| Formula | Symmetry | Case | Method | Remark | Result | experiment |
|---|---|---|---|---|---|---|
| LuBiO2S | No. 156 | - | PBEsol | without LO-TO splitting | highest phonon wavenumber at q = 0 (without LO–TO splitting) 452 cm-1 | - |
| GeSe2 | No. 186 | using the SnSe2 cell parameters | rVV10 | - | average DOS within approximately ±0.2 eV of the Fermi level 0.447 states/eV per atom | - |
| HfPt2 | I4/mmm | - | PBEsol | - | single-crystal elastic constant C13 166.3 GPa; single-crystal elastic constant C33 331.2 GPa; single-crystal elastic constant C44 76.70 GPa; Drude ħω_p (rms average over x, y and z) 4.842 eV; ħω_p,ab 5.125 eV; free-carrier plasma energy in the c direction 4.217 eV | - |
| FrKI2 | No. 166 | biaxially strained by -1.5% in the (0001) plane | r2SCAN | - | energy relative to the unstrained structure 0.927 meV atom⁻¹; mean in-plane normal stress in the tension-positive convention -0.187 GPa | - |
| Cs2MgH4 | I4/mmm | - | PBEsol | without LO-TO splitting | highest phonon wavenumber at q = 0 (without LO–TO splitting) 1031 cm-1 | - |
| H | No. 139 | - | LDA | - | volume per atom 7.6 Å³/atom | - |
| CsAuC2 | No. 123 | - | HSE06 | - | volume per atom 30.5 Å³/atom | - |
| CaNi2InZn2 | No. 164 | - | MACE-MPA-0 (machine-learned potential) | - | E_f -0.19 eV per atom | - |
| NaLi3Zn2Ge2Se8 | No. 1 | - | r2SCAN | - | E_f -0.89 eV per atom | - |
| Co2LiSn | No. 225 | - | HSE06 | doubtful: a missing or small moment may come from starting with too little spin, or none; without LO-TO splitting | highest phonon wavenumber at q = 0 (without LO–TO splitting) 441 cm-1 | - |
| CaAgZn2Al | Imm2 | - | PBEsol | - | volume per atom 19.1 Å³/atom | - |
| Mg3BeN2O | No. 123 | - | SevenNet-0 (machine-learned potential) | - | bulk modulus K 131 GPa | - |
| wurtzite SiGe | P63mc | at 2 GPa | PBEsol | - | lowest zone-center optical phonon frequency (negative if imaginary) 62.91 cm-1 | - |
| InTe | C2/m | - | rVV10 | without LO-TO splitting | highest phonon wavenumber at q = 0 (without LO–TO splitting) 189 cm-1 | - |
| Li6SbAs | P4/nmm | 2 + 2 superlattice | LDA | - | effective mass of electrons 0.40 mₑ | - |
| InGa2AlN2Sb2 | No. 6 | - | HISS | - | volume per atom 20.0 Å³/atom | - |
| hexagonal Sb2Te | - | uniaxial ε_[1-100] = +1.6%, ε_⊥ = 0 | rVV10 | - | average DOS within approximately ±0.2 eV of the Fermi level 0.060 states/eV per atom; energy relative to the unstrained structure 1.984 meV atom⁻¹; uniaxial stress (+ tensile, − compressive) 1.160 GPa | - |
| Ni3SnN | Pm-3m | +3% biaxial strain in the (111) plane, other dimensions held | HSE06 | - | lowest zone-center optical phonon frequency (negative if imaginary) 45.30 cm-1 | - |
| VAu4 | No. 139 | biaxially strained by +3% in the (001) plane | HSE06 | - | calculated bandgap 0.00 eV | - |
| B20 RuGe | P213 | -0.5% uniaxial strain along [110] | PBEsol | - | lowest zone-center optical phonon frequency (negative if imaginary) 117.6 cm-1 | - |
| MgPbP2 | No. 122 | - | vdW-DF-cx | - | E_f -0.07 eV per atom | - |
| TaPd2 | No. 71 | uniaxially strained by -2.25% along [001] | PET-OMat-S (machine-learned potential) | - | lowest zone-center optical phonon frequency (negative if imaginary) 110.1 cm-1 | - |
| Ca4N2ClI | No. 166 | - | PBEsol | - | Debye temperature derived from elastic moduli 398.4 K | - |
| cubic AlSb | - | biaxially strained by -3.6% in the (001) plane | HSE06 | - | calculated bandgap 1.44 eV | unstrained AlSb (zincblende, F-43m): band gap 1.58 eV (300 K) |
| InGa2P3 | No. 9 | - | PBEsol | - | volume per atom 21.7 Å³/atom | - |
| Cs2MnCl4Br2 | I4/mmm | - | rSCAN | doubtful: it includes the strain energy of another functional's geometry | E_f -1.66 eV per atom | - |
| orthorhombic KNbO3 | - | biaxially strained by +2.4% in the (001) plane, cell otherwise fixed | LDA | - | calculated minimum direct band gap 2.901 eV | - |
| TeSe3O | No. 1 | biaxially strained by +2% in the (010) plane, cell otherwise fixed | r2SCAN | - | lowest zone-center optical phonon frequency (negative if imaginary) 33.88 cm-1 | - |
| Se5S3 | P1 | at 2 GPa | HSE06+D3 | - | cell length a 5.253 Å; lattice constant b 6.744 Å; unit-cell parameter c 6.742 Å; D_calc 4.018 g/cm3; average nearest-neighbor distance 2.159 Å; distance from sulfur to the closest atom in its first coordination shell 2.123 Å | - |
| monoclinic SiAs | - | P = 1.5 GPa | HSE06+D3(BJ) | - | lowest zone-center optical phonon frequency (negative if imaginary) 70.52 cm-1 | - |
| Ba3Ca2As4 | C2/m | - | r2SCAN | - | lowest zone-center optical phonon frequency (negative if imaginary) 45.68 cm-1 | - |
| TaNb2C2 | Immm | - | PET-MAD-S 1.6 (machine-learned potential) | - | Voigt–Reuss–Hill shear modulus 108.3 GPa; E_Hill 276.2 GPa; ν (Hill average) 0.275; v_L (polycrystal) 5.937 km s⁻¹; v_t (polycrystal) 3.307 km s⁻¹; Debye temperature derived from elastic moduli 465.0 K | - |